DFT results

r2SCAN+rVV10 predicts that a single W adatom on Mo(110) with Mg in a quarter of its top layer (remark: the added element's arrangement is assumed) has a d$_{TS}$(ad–Mo), shortest, lowest-barrier hop of 2.21 Å, a saddle-point height over the outermost atom of the clean surface, lowest-energy hopping path of 1.45 Å, an atoms-in-molecules (AIM) charge at the saddle point of the minimum-barrier hop of -0.47 e and an adatom spin moment magnitude (Hirshfeld) at the lowest-barrier hopping saddle point of 1.88 Bohr magnetons.